Simulation summary

formula & space group & functional & remark & ΔH_mix relative to Al2Si4O11 (P-1) and Al2Sn4O11 (P-1) [meV/atom] \\
\hline
Al2Sn2Si2O11 & P-1, no. 2 & rigid-ion Morse (force field) & doubtful: it includes the strain energy of another functional's geometry & 292.6 \\
Al2Sn3SiO11 & P1 & SevenNet-0+D3(BJ) (machine-learned potential) & doubtful: the cell and its end members may not have kept one structure & 180.9 \\
Al2SnSi3O11 & P1, no. 1 & r²SCAN+D3(BJ) & doubtful: the cell and its end members may not have kept one structure & 74.95 \\